{"formula": "Al₅PaRh", "sg": "P4/mmm, #123", "xc": "r2SCAN", "shear modulus [GPa]": 82, "Young's modulus [GPa]": 198}
{"formula": "MnFeGa2", "sg": "P4/mmm", "xc": "r2SCAN", "shear modulus [GPa]": 64, "Young's modulus [GPa]": 164}
{"formula": "Bi₂₅O₃₉Tl", "sg": "P1, #1", "xc": "r2SCAN+rVV10", "shear modulus [GPa]": 35, "Young's modulus [GPa]": 89}
{"formula": "CFe₆W₆", "sg": "Fd3̄m, #227", "xc": "r2SCAN", "shear modulus [GPa]": 134, "Young's modulus [GPa]": 345}
{"formula": "CrB-type HfNi", "xc": "r2SCAN", "shear modulus [GPa]": 35, "Young's modulus [GPa]": 98}
{"formula": "HfS", "sg": "Fm-3m", "xc": "r2SCAN", "shear modulus [GPa]": 48, "Young's modulus [GPa]": 130}
{"formula": "Ta5W2", "sg": "I4/mmm", "xc": "r2SCAN", "shear modulus [GPa]": 57, "Young's modulus [GPa]": 159}
{"formula": "Cd3PCl3", "sg": "Pm", "xc": "r2SCAN", "shear modulus [GPa]": 6, "Young's modulus [GPa]": 17}
{"formula": "GaNTiV", "sg": "P6₃mc, #186", "xc": "PBEsol", "shear modulus [GPa]": 124, "Young's modulus [GPa]": 303}
{"formula": "Al₂CrLi₃O₆", "sg": "C2/m, #12", "xc": "r2SCAN+U", "shear modulus [GPa]": 106, "Young's modulus [GPa]": 258}
{"formula": "CoLaSi₃", "sg": "I4mm, #107", "xc": "r2SCAN", "shear modulus [GPa]": 76, "Young's modulus [GPa]": 188}
{"formula": "Fe₃Li₄NiO₁₆P₄", "sg": "Pm, #6", "xc": "r2SCAN+U", "shear modulus [GPa]": 54, "Young's modulus [GPa]": 139}
{"formula": "Sr6Nb7O21", "sg": "R-3", "xc": "r2SCAN", "shear modulus [GPa]": 99, "Young's modulus [GPa]": 254}
{"formula": "Al₂Ca₂Se₅", "sg": "P3̄m1, #164", "xc": "r2SCAN+rVV10", "shear modulus [GPa]": 20, "Young's modulus [GPa]": 51}
{"formula": "spinel magnesium indium oxide", "xc": "r2SCAN+U", "shear modulus [GPa]": 65, "Young's modulus [GPa]": 170}
{"formula": "thallium antimonide (TlSb)", "sg": "C2/m, #12", "xc": "r2SCAN", "shear modulus [GPa]": 9, "Young's modulus [GPa]": 24}
{"formula": "chalcopyrite silver aluminum sulfide", "sg": "I4̄2d, #122", "xc": "r2SCAN", "shear modulus [GPa]": 21, "Young's modulus [GPa]": 56}
{"formula": "LaCo2Ge2", "sg": "I4/mmm", "xc": "r2SCAN", "shear modulus [GPa]": 65, "Young's modulus [GPa]": 161}
{"formula": "Al₇GeSr₂", "sg": "P4mm, #99", "xc": "r2SCAN", "shear modulus [GPa]": 30, "Young's modulus [GPa]": 77}
{"formula": "GeSc₄Te₃", "sg": "Cmmm, #65", "xc": "r2SCAN+rVV10", "shear modulus [GPa]": 44, "Young's modulus [GPa]": 110}
{"formula": "Bi₂O₉Si₃", "sg": "P6₃/m, #176", "xc": "r2SCAN", "shear modulus [GPa]": 46, "Young's modulus [GPa]": 109}
{"formula": "Ag₂CdSe₂SiTe₂", "sg": "P1, #1", "xc": "r2SCAN", "shear modulus [GPa]": 14, "Young's modulus [GPa]": 39}
{"formula": "TaW3", "sg": "Immm", "xc": "r2SCAN", "shear modulus [GPa]": 131, "Young's modulus [GPa]": 341}
{"formula": "scandium(III) sulfide (Sc₂S₃)", "sg": "Fddd, #70", "xc": "r2SCAN", "shear modulus [GPa]": 42, "Young's modulus [GPa]": 102}
{"formula": "LaYO2(O2)", "sg": "Cm", "xc": "r2SCAN", "shear modulus [GPa]": 57, "Young's modulus [GPa]": 152}
{"formula": "ordered Hf₀.₅Ti₂.₅N₂", "sg": "C2/m, #12", "xc": "r2SCAN", "shear modulus [GPa]": 125, "Young's modulus [GPa]": 313}
{"formula": "CaV3O8", "sg": "P21/m", "xc": "r2SCAN+U", "shear modulus [GPa]": 46, "Young's modulus [GPa]": 110}
{"formula": "Bi₄SeY₅", "sg": "I4/m, #87", "xc": "r2SCAN+rVV10", "shear modulus [GPa]": 40, "Young's modulus [GPa]": 98}
{"formula": "Cd₂MgTe₃", "sg": "Imm2, #44", "xc": "r2SCAN", "shear modulus [GPa]": 14, "Young's modulus [GPa]": 37}
{"formula": "Al₆IrO₁₂", "sg": "R3̄, #148", "xc": "r2SCAN", "shear modulus [GPa]": 120, "Young's modulus [GPa]": 309}
{"formula": "Cu₂Sc₃Zr", "sg": "P4/mmm, #123", "xc": "r2SCAN", "shear modulus [GPa]": 42, "Young's modulus [GPa]": 108}
{"formula": "La6Fe11Al3", "sg": "I4cm", "xc": "r2SCAN", "shear modulus [GPa]": 25, "Young's modulus [GPa]": 66}